Computed values

CaPdNiP2 (I-4m2, no. 119), +3.6% uniaxial strain along [001], other dimensions held; DFT-r2SCAN; mean distance to the nearest neighbour: 2.494 Å; shortest distance from P to its first shell of neighbours: 2.295 Å; longest distance from P to its first shell of neighbours: 2.407 Å
Nb3Se2 (I4/mmm, no. 139); RPA@r2SCAN (remark: doubtful: it includes the strain energy of another functional's geometry); formation energy: -0.68 eV/atom
Sr2AgO2Br (R-3m, no. 166); G0W0+BSE; binding energy of the lowest direct exciton: 1.185 eV; refractive index at 589 nm with excitons: 2.033
CoFeO3 (R3c, no. 161), on the lattice of TiFeO3; MS1; net magnetic moment: 0.20 μB/atom
BaMgC2O6 (R-3, no. 148); PET-OMat-S (machine-learned potential); lowest optical phonon at the zone centre (negative if imaginary): 48.66 cm⁻¹
TaNbVN3 (P3, no. 143); DFT-PBEsol; volume: 10.5 Å³/atom
ordered Mg0.8Zn0.2O (I4/m, no. 87), +1% biaxial strain in the (100) plane; DFT-r2SCAN; theoretical smallest direct gap: 4.638 eV
TaAlPt3 (Cmcm, no. 63); DFT-HSE06; theoretical band gap: 0.00 eV
Sc7In (Fm-3m, no. 225); SOGGA; formation energy: -0.11 eV/atom
AgPt2Ga (I4/mmm, no. 139), on the lattice of MgPt2Ga; DFT-PBEsol; resistivity times mean free path, ρλ (in the basal plane): 13.11 10⁻¹⁶ Ω m²; resistivity times mean free path, ρλ (along c): 7.773 10⁻¹⁶ Ω m²
OsTlOCl4 (C2/m), +1% biaxial strain in the (100) plane; rVV10 (remark: without LO-TO splitting); highest zone-center phonon frequency: 673 cm-1
TiZnGa2 (C2/m, no. 12); PBEsol+DMFT; largest lasting moment of a d shell in the paramagnet: 0.119 μB; largest instantaneous moment of a d shell: 1.662 μB; mass enhancement of the quasiparticles: 1.130
MgP (P-6m2, no. 187); optB86b-vdW; volume: 18.6 Å³/atom
BaSr2Pd6Sn3 (C2/m, no. 12); DFT-PBEsol; formation energy: -0.70 eV/atom
Mg6TiO8 (Fm-3m); DSH; theoretical smallest direct gap: 7.693 eV
MoCuAl2 (P4/mmm, no. 123); SCAN (remark: doubtful: it includes the strain energy of another functional's geometry); formation energy: -0.31 eV/atom